Simulation summary

Q: What does r²SCAN+SOC give for triclinic CsB₃S₅ (space group #1)?
A: The hole mass (harmonic mean over directions) is 2.117 m_e.

Task: estimate the r2SCAN meta-GGA result for cubic Zr₃GeO₈ (space group #215) (remark: doubtful).
Answer: hole mass (harmonic mean over directions) 2.914 m_e

Task: estimate the DFT-LDA result for monoclinic Rb₂GaScO₄ (rubidium gallium scandium oxide) (space group #10).
Answer: hole mass (harmonic mean over directions) 1.169 m_e

Q: What does DFT-LDA give for orthorhombic KPbF₃ (potassium lead fluoride) (space group #59) (remark: doubtful)?
A: The hole mass (harmonic mean over directions) is 2.394 m_e.

Q: What does r2SCAN meta-GGA give for rhombohedral MgCdZnSe₃ (magnesium cadmium zinc selenide) (space group #160)?
A: The hole mass (harmonic mean over directions) is 0.392 m_e.

Task: estimate the DFT-LDA result for tetragonal KNaLiAsS₄ (space group #82).
Answer: hole mass (harmonic mean over directions) 1.528 m_e, shear modulus (Hill average) 13.28 GPa, Young's modulus (Hill average) 34.84 GPa, highest zone-centre vibration of the computed cell 418.5 cm⁻¹, energy of mixing from KNa2AsS4 and KLi2AsS4 in the I-42m structure -12.37 meV/atom and Poisson's ratio (Hill average) 0.311

Q: What does OFR2 give for tetragonal NaHg₂AlS₄ (sodium mercury aluminum sulfide) (space group #121)?
A: The hole mass (harmonic mean over directions) is 0.652 m_e.

Q: What does OFR2 give for orthorhombic Na₂PdF₃Br (space group #38) (remark: doubtful: the gap is so narrow that the bands may be inverted)?
A: The hole mass (harmonic mean over directions) is 0.977 m_e.

Task: estimate the LMBJ result for Ca2ZnO3 (space group Cc) (remark: doubtful).
Answer: hole mass (harmonic mean over directions) 4.687 m_e

Task: estimate the GGA-PBEsol result for orthorhombic CaZnHf₂O₆ (calcium zinc hafnium oxide) (space group #44).
Answer: hole mass (harmonic mean over directions) 1.063 m_e

Task: estimate the SCAN+rVV10 result for trigonal Pb₂ZnI₆ (lead zinc iodide) (space group #162).
Answer: hole mass (harmonic mean over directions) 0.635 m_e

Task: estimate the GGA-PBEsol result for InAl4P3Sb2 (space group R3m).
Answer: hole mass (harmonic mean over directions) 0.225 m_e, shear modulus (Hill average) 34.21 GPa, Young's modulus (Hill average) 87.53 GPa, elastic constant C11 117.3 GPa and elastic constant C12 42.06 GPa

Task: estimate the WC result for rhombohedral CdSnSeTe (space group #160).
Answer: hole mass (harmonic mean over directions) 0.307 m_e

Q: What does TASK give for monoclinic BaMgTeSe (space group #6)?
A: The hole mass (harmonic mean over directions) is 0.488 m_e.

Q: What does r2SCAN meta-GGA give for AsSeI (space group P21/m) (remark: doubtful)?
A: The hole mass (harmonic mean over directions) is 0.754 m_e.

Q: What does optB88-vdW give for tetragonal MgPb₂Zn₂Se₅ (magnesium lead zinc selenide) (space group #119) (remark: doubtful)?
A: The hole mass (harmonic mean over directions) is 0.761 m_e.

Task: estimate the r2SCAN meta-GGA result for Zn4TaPN6 (space group Cm).
Answer: hole mass (harmonic mean over directions) 1.103 m_e

Task: estimate the HSE06+D3(BJ) result for AgGaP2S6 (space group C2).
Answer: hole mass (harmonic mean over directions) 0.740 m_e, shear modulus (Hill average) 22.16 GPa, Young's modulus (Hill average) 55.97 GPa and Poisson's ratio (Hill average) 0.263

Q: What does GGA-PBEsol give for Ga6PAs4Sb (space group Pmm2) (remark: doubtful: the gap is so narrow that the bands may be inverted)?
A: The hole mass (harmonic mean over directions) is 0.065 m_e.

Task: estimate the r2SCAN meta-GGA result for monoclinic InCdBiBr₄Cl₂ (space group #5).
Answer: hole mass (harmonic mean over directions) 0.761 m_e, highest zone-centre vibration of the computed cell 198.4 cm⁻¹ and energy of mixing from InCdBiCl6 and InCdBiBr6 in the P312 structure 0.376 meV/atom

Q: What does r2SCAN meta-GGA give for trigonal Li₂BaTe₂ (lithium barium telluride) (space group #164)?
A: The hole mass (harmonic mean over directions) is 0.484 m_e.

Q: What does GGA-PBEsol give for CsGeO6I (space group P312) (remark: doubtful)?
A: The hole mass (harmonic mean over directions) is 2.909 m_e.

Q: What does r²SCAN+rVV10 give for MgZn3TeS2Se (space group Amm2)?
A: The hole mass (harmonic mean over directions) is 0.433 m_e and the energy of mixing from MgZn3S3Se and MgZn3Te3Se in the Amm2 structure is 59.93 meV/atom.

Q: What does rev-vdW-DF2 give for monoclinic Cd₅ZnS₄Te₂ (space group #8) (remark: doubtful: the gap is so narrow that the bands may be inverted)?
A: The hole mass (harmonic mean over directions) is 0.167 m_e.

Task: estimate the mBEEF result for orthorhombic GaAl₂P₂N (space group #44).
Answer: hole mass (harmonic mean over directions) 0.364 m_e

Task: estimate the GGA-PBEsol result for monoclinic Mg₃PI₃ (space group #6) (remark: doubtful).
Answer: hole mass (harmonic mean over directions) 0.619 m_e

Q: What does mBEEF give for rhombohedral Ba₃GeS₂O₃ (space group #160) (remark: doubtful)?
A: The hole mass (harmonic mean over directions) is 1.006 m_e.

Q: What does GGA-PBEsol give for orthorhombic KAl₂F₇ (potassium aluminum fluoride) (space group #65) (remark: doubtful)?
A: The hole mass (harmonic mean over directions) is 3.916 m_e.

Q: What does DFT-LDA give for Sc5InN6 (space group P-3m1) (remark: doubtful: the gap is so narrow that the bands may be inverted)?
A: The hole mass (harmonic mean over directions) is 0.384 m_e.

Task: estimate the GGA-PBEsol result for orthorhombic ordered Cs₂ZnSn₀.₅Si₀.₅ (space group #38).
Answer: hole mass (harmonic mean over directions) 0.548 m_e, shear modulus (Hill average) 4.89 GPa, Young's modulus (Hill average) 13.10 GPa, highest zone-centre vibration of the computed cell 333.4 cm⁻¹, energy of mixing from Cs2ZnSi and Cs2ZnSn in the Cmcm structure -2.349 meV/atom and Poisson's ratio (Hill average) 0.339

Task: estimate the SOGGA result for rhombohedral ordered Hg₀.₂Mg₀.₈S₀.₂Te₀.₈ (space group #160).
Answer: hole mass (harmonic mean over directions) 0.200 m_e

Task: estimate the r2SCAN meta-GGA result for rhombohedral Zn₃MoO₆ (zinc molybdenum oxide) (space group #146).
Answer: hole mass (harmonic mean over directions) 1.024 m_e